First-principles data

Q: What does r2SCAN+rVV10 with independent particles and HSE06's gap, where absorption reaches 1 per μm give for AlCuF6 (R-3, rhombohedral) (gap: HSE06, wavelength: 589, thickness: 500) (remark: by direct transitions alone, 0.06 eV above the indirect gap)?
A: The optical absorption edge taken at α = 1 μm⁻¹ is 3.93 eV.

Q: What does r2SCAN with independent particles and HSE06's gap, where absorption reaches 1 per μm give for ordered LiSrSb0.75As0.25 (Pm, monoclinic) (gap: HSE06, wavelength: 589, thickness: 500) (remark: 0.55 eV above the gap)?
A: The optical absorption edge taken at α = 1 μm⁻¹ is 1.86 eV.

Q: What does r2SCAN+rVV10 with independent particles and HSE06's gap, where absorption reaches 1 per μm give for PbSrTe2 (I4_1/amd, tetragonal) (gap: HSE06, wavelength: 589, thickness: 500) (remark: by direct transitions alone, 0.03 eV above the indirect gap)?
A: The optical absorption edge taken at α = 1 μm⁻¹ is 2.02 eV.

Q: What does r2SCAN with independent particles and HSE06's gap, where absorption reaches 1 per μm give for Ga4Gd12O23 (Pm, monoclinic) (gap: HSE06, wavelength: 589, thickness: 500) (remark: by direct transitions alone, 0.22 eV above the indirect gap)?
A: The optical absorption edge taken at α = 1 μm⁻¹ is 3.72 eV.

Q: What does r2SCAN+U with independent particles and r2SCAN+U's gap, where absorption reaches 1 per μm give for Ba2Sr2Ni8V8O31F (P1) (gap: own, wavelength: 800, thickness: 500)?
A: The optical absorption edge taken at α = 1 μm⁻¹ is 1.50 eV.

Q: What does r2SCAN with independent particles and HSE06's gap, where absorption reaches 1 per μm give for ZnSCl2 (C2) (gap: HSE06, wavelength: 589, thickness: 500) (remark: by direct transitions alone, 0.29 eV above the indirect gap)?
A: The optical absorption edge taken at α = 1 μm⁻¹ is 4.22 eV.

Q: What does r2SCAN with independent particles and r2SCANh's gap, where absorption reaches 1 per μm give for Hf22MgN16O24U (Pm, monoclinic) (gap: own, wavelength: 589, thickness: 500) (remark: 0.44 eV above the gap)?
A: The optical absorption edge taken at α = 1 μm⁻¹ is 3.07 eV.

Task: estimate the r2SCAN with independent particles and HSE06's gap, where absorption reaches 1 per μm result for As8Ga32NP23 (P-42m, tetragonal) (gap: HSE06, wavelength: 589, thickness: 500).
Answer: optical absorption edge taken at α = 1 μm⁻¹ 1.82 eV

Task: estimate the r2SCAN+rVV10 with independent particles and HSE06's gap, where absorption reaches 1 per μm result for Na2S12Zn11 (P-4m2, tetragonal) (gap: HSE06, wavelength: 589, thickness: 500).
Answer: optical absorption edge taken at α = 1 μm⁻¹ 3.41 eV

Task: estimate the r2SCAN with independent particles and HSE06's gap, where absorption reaches 1 per μm result for MgRbSb (P4/nmm, tetragonal) (gap: HSE06, wavelength: 589, thickness: 500) (remark: by direct transitions alone, 0.33 eV above the indirect gap).
Answer: optical absorption edge taken at α = 1 μm⁻¹ 1.96 eV